Simulation summary

The reaction In-O + HCl → In-Cl + H-O of one molecule with one In-O bond in amorphous-phase InGaZnO4 (reacting In–O bond of 2.12 Å, one selected for a low-lying TS, attacked In 6-fold coordinated by O, leaving O with 1 Zn and 2 In neighbours at 116° and 138° to the bond, product state) was studied in r2SCAN+rVV10 (remark: a learned potential made the glass; other bonds change too; the molecule falls apart with no barrier), where its net atomic charge on the attacked In (Bader) equals 1.92 e, its QTAIM charge of the leaving O atom equals -1.27 e, its QTAIM charge of the molecule's Cl atom equals -0.65 e and its q_Bader(transferred H) equals 0.60 e.